Simulation summary

| crystal | space group | theory | remark | formation energy per atom [eV atom⁻¹] |
|---|---|---|---|---|
| orthorhombic Nb2VTiO8 | Immm, #71 | PBEsol | - | -2.71 |
| rhombohedral Al2SrB2O7 | R32, #155 | r2SCAN | - | -3.07 |
| monoclinic Sn2Be2PAs3 | C2, #5 | PET-OMAD-S (machine-learned potential) | - | -0.18 |
| orthorhombic AlGa3N3Sb | Amm2, #38 | SCAN | doubtful: it includes the strain energy of another functional's geometry | -0.17 |
| RuCu3Ni2 | P3m1 | rMS-RPBEl | - | 0.16 |
| In3AlGa2P5Bi | Cm | r2SCAN | - | -0.34 |
| monoclinic ZrHf3Ge4 | Cm, #8 | PET-OMAD-S (machine-learned potential) | - | -0.77 |
| orthorhombic K3Rb3OS2 | Fmm2, #42 | r2SCAN+D3(BJ)-ATM | - | -1.19 |
| tetragonal cesium pentafluoroaluminate (Cs2AlF5) | P4/mmm, #123 | PBEsol+D3(BJ) | - | -3.28 |
| AgCuScAlS4 | I-4 | r2SCAN | - | -1.14 |
| rhombohedral Cd5S2Se2Te | R3m, #160 | LAK | doubtful: it includes the strain energy of another functional's geometry | -0.62 |
| trigonal HgLiCsF6 | P312, #149 | r2SCAN | - | -1.91 |
| tetragonal GaInB2N4 | I-42m, #121 | PET-OMAD-S (machine-learned potential) | - | -0.35 |
| Pd2P4S5O7 | P1 | N12 | - | -1.11 |
| tetragonal SrCsH2F | P4/mmm, #123 | SOGGA | - | -1.37 |
| monoclinic TaBiCaBaO6 | Cm, #8 | r2SCAN | - | -2.74 |
| trigonal IrAgRb2Cl6 | P-3m1, #164 | SCAN | doubtful: it includes the strain energy of another functional's geometry | -1.31 |
| orthorhombic Zn2CdS2Te | Imm2, #44 | LDA | doubtful: it includes the strain energy of another functional's geometry | -0.61 |
| orthorhombic SnAl2Sr3Ge | Imm2, #44 | LDA | doubtful: it includes the strain energy of another functional's geometry | -0.54 |
| hexagonal AuSrSb | P-6m2, #187 | PET-MAD-S 1.6 (machine-learned potential) | - | -1.00 |
| triclinic NbCsOBrCl3 | P1, #1 | TPSS | doubtful: it includes the strain energy of another functional's geometry | -1.70 |
| cubic Ni5Sc | F-43m, #216 | HSE06 | - | -0.12 |
| SrZnNBr | R-3m | r2SCAN | - | -0.85 |
| tetragonal Pt2B | P4/mmm, #123 | HSE06 | - | -0.19 |